Calculated properties

Calculations on V_Sr migration in Sr-Rh-Zn compound SrRhZn₃ in P4/nmm, #129 (path: the easiest that leads in all three directions) with r2SCAN on a learned potential's paths yield a 3D migration barrier of 1.78 eV. With r2SCAN on a learned potential's paths, we obtain for V_Rh migration in Mg-Mn-Rh compound MgMn₃Rh₄ in Pmmm, #47 (path: the easiest that leads in all three directions) a 3D migration barrier of 2.69 eV. Calculations on Al migration by the interstitial mechanism in δ-Ni2Al3 in P-3m1 (path: the easiest that leads in all three directions) with r2SCAN on a learned potential's paths yield a 3D migration barrier of 1.36 eV. Calculations on V_La migration in La₂O(CN₂)₂ in C2/c, #15 (ion charge: 3, path: the easiest that leads in all three directions) with r2SCAN on a learned potential's paths yield a 3D migration barrier of 2.58 eV. Calculations on B migration by the vacancy mechanism in W2MoMn3B4 in Amm2 (path: the easiest that leads in all three directions) with r2SCAN on a learned potential's paths yield a 3D migration barrier of 4.75 eV. Calculations on V_Cu migration in Cu₂CoSiS₄ in I4̄2m, #121 (ion charge: 1, path: the easiest that leads in all three directions) with r2SCAN on a learned potential's paths yield a 3D migration barrier of 1.29 eV. With r2SCAN+rVV10 on a learned potential's paths, we obtain for Ba migration by the vacancy mechanism in Ba5Sb3F in I4/mcm (charge: 2, path: the easiest that leads in all three directions) a 3D migration barrier of 0.74 eV. Calculations on V_Cd migration in hexagonal cadmium sulphide (ion charge: 2, path: the easiest that leads in all three directions) with r2SCAN+rVV10 on a learned potential's paths yield a 3D migration barrier of 0.79 eV. With r2SCAN on a learned potential's paths, we obtain for V_K migration in benitoite-type KCaP₃O₉ (ion charge: 1, path: the easiest that leads in all three directions) a 3D migration barrier of 1.16 eV. Calculations on Zn hopping between interstitial positions in orthorhombic zinc germanium nitride (ion charge: 2, path: the easiest that leads in all three directions) with r2SCAN on a learned potential's paths yield a 3D migration barrier of 0.28 eV. With r2SCAN on a learned potential's paths, we obtain for V_Pb migration in Pb₄Zr₃TiO₁₂ (PZT 75/25) in I4mm, #107 (ion charge: 2, path: the easiest that leads in all three directions) a 3D migration barrier of 3.60 eV. With r2SCAN+rVV10 on a learned potential's paths, we obtain for Cu hopping between interstitial positions in BaDyCuTe₃ (barium dysprosium copper telluride) in Cmcm, #63 (ion charge: 1, path: the easiest that leads in all three directions) a 3D migration barrier of 1.36 eV. Calculations on V_Te migration in BiSb₃Te₆ in R3̄m, #166 (ion charge: -2, path: the easiest that leads in all three directions) with r2SCAN+rVV10 on a learned potential's paths yield a 3D migration barrier of 1.25 eV. Calculations on Cu hopping between interstitial positions in chalcopyrite copper gallium selenide (ion charge: 1, path: the easiest that leads in all three directions) with r2SCAN on a learned potential's paths yield a 3D migration barrier of 0.24 eV. With r2SCAN on a learned potential's paths, we obtain for Cr migration by the vacancy mechanism in Cr5B3 in I4/mcm (path: the easiest that leads in all three directions) a 3D migration barrier of 2.44 eV. With r2SCAN on a learned potential's paths, we obtain for O migration by the vacancy mechanism in SrCuO2 in Cmcm (charge: -2, path: the easiest that leads in all three directions) a 3D migration barrier of 3.46 eV. Calculations on Zn migration by the vacancy mechanism in alpha-Zn2V2O7 in C2/c (charge: 2, path: the easiest that leads in all three directions) with r2SCAN on a learned potential's paths yield a 3D migration barrier of 1.06 eV. With r2SCAN on a learned potential's paths, we obtain for V_Ba migration in Ba₃SrTa₂O₉ (barium strontium tantalum oxide) in P6₃/mmc, #194 (ion charge: 2, path: the easiest that leads in all three directions) a 3D migration barrier of 2.52 eV. Calculations on Zn hopping between interstitial positions in Zn₂(TeO₃)Br₂ in Pccn, #56 (ion charge: 2, path: the easiest that leads in all three directions) with r2SCAN+rVV10 on a learned potential's paths yield a 3D migration barrier of 0.83 eV. With r2SCAN+rVV10 on a learned potential's paths, we obtain for S hopping between interstitial positions in LaYAsS in R3m, #160 (path: the easiest that leads in all three directions) a 3D migration barrier of 2.23 eV. With r2SCAN on a learned potential's paths, we obtain for Ca migration by the interstitial mechanism in cubic antiperovskite Ca3GeO in Pm-3m (charge: 2, path: the easiest that leads in all three directions) a 3D migration barrier of 0.36 eV. Calculations on V_Bi migration in BiAuO₃ (bismuth gold oxide) in Pbcm, #57 (ion charge: 3, path: the easiest that leads in all three directions) with r2SCAN on a learned potential's paths yield a 3D migration barrier of 3.78 eV. Calculations on V_S migration in K2NiF4-type Ba₂ZrS₄ (ion charge: -2, path: the easiest that leads in all three directions) with r2SCAN+rVV10 on a learned potential's paths yield a 3D migration barrier of 1.21 eV. Calculations on Zn migration by the interstitial mechanism in wurtzite ZnO in P63mc (charge: 2, path: the easiest that leads in all three directions) with r2SCAN on a learned potential's paths yield a 3D migration barrier of 0.41 eV. With r2SCAN on a learned potential's paths, we obtain for V_Zn migration in wurtzite-derived Zn₃WN₄ (ion charge: 2, path: the easiest that leads in all three directions) a 3D migration barrier of 1.36 eV. With r2SCAN on a learned potential's paths, we obtain for V_Mg migration in Mg₂CdS₃ (magnesium cadmium sulfide) in Fdd2, #43 (ion charge: 2, path: the easiest that leads in all three directions) a 3D migration barrier of 0.83 eV. Calculations on V_O migration in hexagonal perovskite Ba₅Ta₄O₁₅ (ion charge: -2, path: the easiest that leads in all three directions) with r2SCAN on a learned potential's paths yield a 3D migration barrier of 2.16 eV. With r2SCAN on a learned potential's paths, we obtain for Mg hopping between interstitial positions in Mg-Ir-Ga compound MgIrGa₂ in P2₁/c, #14 (path: the easiest that leads in all three directions) a 3D migration barrier of 1.25 eV. With r2SCAN+rVV10 on a learned potential's paths, we obtain for Se hopping between interstitial positions in CdZnSe₂ (cadmium zinc selenide) in P4̄m2, #115 (path: the easiest that leads in all three directions) a 3D migration barrier of 0.82 eV. With r2SCAN+U on a learned potential's paths, we obtain for O migration by the vacancy mechanism in YNiO3 in Pnma (path: the easiest that leads in all three directions) a 3D migration barrier of 1.01 eV. Calculations on V_Bi migration in Bi₂SeS₂ in Immm, #71 (ion charge: 3, path: the easiest that leads in all three directions) with r2SCAN+rVV10 on a learned potential's paths yield a 3D migration barrier of 0.98 eV. Calculations on V_Ba migration in Ba-Ag-In compound BaAg₄In₆ in P6̄m2, #187 (path: the easiest that leads in all three directions) with r2SCAN on a learned potential's paths yield a 3D migration barrier of 3.54 eV.